DFT results

rutile-type CrO$_2$
functional: AM05
density of electronic states g(E) within roughly 0.4 eV on either side of the Fermi level: 0.340 states/eV per atom
near-E$_F$ spin polarization: 97.57 %
largest atomic spin magnetic moment: 2.013 μ_B

Hf$_2$CSn MAX phase (P6$_3$/mmc, hexagonal), Y-on-Hf substitution, 25% Y
functional: DFT-LDA
density of electronic states g(E) within roughly 0.4 eV on either side of the Fermi level: 0.335 states/eV per atom